When trigonal AlGaIn4N6 (space group P3) (sheared by +1.5% between the [11-20] and [1-100] axes) is calculated with r²SCAN, the energy relative to the unstrained cell is 0.702 meV/atom and the shear stress is 1.080 GPa.

When In4GaSb2As3 (space group Cm) (-0.5% biaxial strain in the (100) plane) is calculated with PBEsol, the energy relative to the unstrained cell is 0.635 meV/atom and the mean in-plane stress, positive in tension is -0.521 GPa.

We ran PBEsol on rhombohedral Ag2AuPt (space group R-3m) (+2.4% strain along the [0001] axis, no transverse cell relaxation) (remark: doubtful) and found that its energy relative to the unstrained cell is 6.366 meV/atom.

We ran PET-OMAD-S (machine-learned potential) on tetragonal SnPb4Se3Te2 (space group I4mm) (under biaxial strain of -1% in the (001) plane) and found that its energy relative to the unstrained cell is 2.467 meV/atom and its mean in-plane stress, positive in tension is -1.347 GPa.

We ran PET-OMat-S (machine-learned potential) on rhombohedral GaB4P5 (space group R3m) (under biaxial strain of -0.5% in the (0001) plane) and found that its energy relative to the unstrained cell is 0.528 meV/atom and its mean in-plane stress, positive in tension is -1.334 GPa.

We ran MACE-MPA-0 (machine-learned potential) on orthorhombic GaAlZn2Au4La2 (space group C222) (sheared by +3.6% between the [100] and [010] axes) and found that its energy relative to the unstrained cell is 2.238 meV/atom and its shear stress is 0.934 GPa.

We ran PET-MAD-S 1.6 (machine-learned potential) on tetragonal In3Rh2Ru (space group I4/mmm) ((001)-plane biaxial strain: +2.25%, cell clamped out of plane) and found that its energy relative to the unstrained cell is 16.64 meV/atom and its mean in-plane stress, positive in tension is 6.872 GPa.

We ran PET-OMat-S (machine-learned potential) on tetragonal Al5Cu3Ru (space group I-4m2) (+2.4% strain along the [100] axis, no transverse cell relaxation) and found that its energy relative to the unstrained cell is 3.842 meV/atom and its uniaxial stress, positive in tension is 3.208 GPa.

We ran r²SCAN on Ru2CoNiSi4 (space group Cmmm) (+1% biaxial strain in the (010) plane) and found that its energy relative to the unstrained cell is 1.674 meV/atom and its mean in-plane stress, positive in tension is 2.358 GPa.

When layered lithium chromium oxide (space group R-3m) (-1.6% uniaxial deformation along [0001]) is calculated with MACE-MPA-0 (machine-learned potential) (remark: not the ground state), the energy relative to the unstrained cell is 1.222 meV/atom and the uniaxial stress, positive in tension is -2.565 GPa.

We ran OFR2 on trigonal ZnHg3S2Te2 (space group P3m1) ((0001)-plane biaxial strain: +2.4%, cell clamped out of plane) and found that its energy relative to the unstrained cell is 10.23 meV/atom and its mean in-plane stress, positive in tension is 2.364 GPa.

We ran PET-OMat-S+D3(BJ) (machine-learned potential) on trigonal ordered In0.75Ga0.25Se (space group P3m1) (-2.4% uniaxial deformation along [11-20]) and found that its energy relative to the unstrained cell is 3.121 meV/atom and its uniaxial stress, positive in tension is -1.506 GPa.